{"compound": "dissociation of gas-phase MoClBr2⁺ into MoBr2⁺ and Cl", "method": "ωB97M-V//ωB97X-D3(BJ)", "remark": "not checked against measurements", "dissociation energy at 0 K [eV]": 3.51}
{"compound": "breakup of the free negative ion RuClBr⁻ into RuCl⁻ and Br fragments", "method": "ωB97M-V//ωB97X-D3(BJ)", "remark": "not checked against measurements", "dissociation energy at 0 K [eV]": 4.76}
{"compound": "gas-phase dissociation RuCp(SiH3)(CO)⁺ → RuCp(SiH3)⁺ (rearranged) + CO", "method": "ωB97M-V//ωB97X-D3(BJ)", "remark": "not checked against measurements", "dissociation energy at 0 K [eV]": 1.88}
{"compound": "SiH2(CF3)⁺ (rearranged) + H dissociation channel of gas-phase SiH3(CF3)⁺", "method": "ωB97M-V//ωB97X-D3(BJ)", "remark": "not checked against measurements; the ion is at best metastable", "dissociation energy at 0 K [eV]": -0.25}
{"compound": "the gas-phase dissociation Al(SH)⁻ → Al + SH⁻", "method": "ωB97M-V//ωB97X-D3(BJ)", "remark": "not checked against measurements; more diffuse functions might bind the anion more", "dissociation energy at 0 K [eV]": 1.87}
{"compound": "the gas-phase dissociation CF3SH⁺ → CF3 + SH⁺", "system": "parent molecule: trifluoromethanethiol", "method": "ωB97M-V//ωB97X-D3(BJ)", "remark": "not checked against measurements", "dissociation energy at 0 K [eV]": 3.09}
{"compound": "gas-phase dissociation SeMe(SMe)⁻ → Se(SMe)⁻ + CH3", "method": "ωB97M-V//ωB97X-D3(BJ)", "remark": "not checked against measurements", "dissociation energy at 0 K [eV]": 0.85}
{"compound": "breakup of the free negative ion RhCl(NH2)⁻ into Rh(NH2)⁻ and Cl fragments", "method": "ωB97M-V//ωB97X-D3(BJ)", "remark": "not checked against measurements; spin-contaminated", "dissociation energy at 0 K [eV]": 5.10}
{"compound": "the gas-phase dissociation W(tBu)Cl5⁺ (rearranged) → W(tBu)Cl4 + Cl⁺", "method": "ωB97M-V//ωB97X-D3(BJ)", "remark": "not checked against measurements", "dissociation energy at 0 K [eV]": 8.10}
{"compound": "the gas-phase dissociation ZnMe(GeH3)⁺ → Zn(GeH3)⁺ + CH3", "method": "ωB97M-V//ωB97X-D3(BJ)", "remark": "not checked against measurements", "dissociation energy at 0 K [eV]": 1.24}
{"compound": "gas-phase reaction GeCl(NH2)2⁻ → GeCl(NH2)⁻ + NH2", "method": "ωB97M-V//ωB97X-D3(BJ)", "remark": "not checked against measurements", "dissociation energy at 0 K [eV]": 3.37}
{"compound": "the gas-phase dissociation Mo(CO)(PH3)⁻ (rearranged) → Mo(CO)⁻ + PH3", "method": "ωB97M-V//ωB97X-D3(BJ)", "remark": "not checked against measurements; a ground state's spin is unsure; spin-contaminated", "dissociation energy at 0 K [eV]": 2.39}
{"compound": "dissociation of gas-phase BH3(AsH3)⁺ into BH2(AsH3)⁺ and H", "method": "ωB97M-V//ωB97X-D3(BJ)", "remark": "not checked against measurements", "dissociation energy at 0 K [eV]": 1.02}
{"compound": "gas-phase dissociation BMe2Cl⁺ → BMeCl⁺ + CH3", "method": "ωB97M-V//ωB97X-D3(BJ)", "remark": "not checked against measurements", "dissociation energy at 0 K [eV]": 0.81}
{"compound": "gas-phase fragmentation of SiF2Cl2⁺ to Cl⁺ and neutral SiF2Cl", "method": "ωB97M-V//ωB97X-D3(BJ)", "remark": "not checked against measurements", "dissociation energy at 0 K [eV]": 6.04}
{"compound": "gas-phase dissociation Nb(NtBu)(NEt2)⁻ → Nb(NEt2) + NtBu⁻", "method": "ωB97M-V//ωB97X-D3(BJ)", "remark": "not checked against measurements; a ground state's spin is unsure; spin-contaminated", "dissociation energy at 0 K [eV]": 5.59}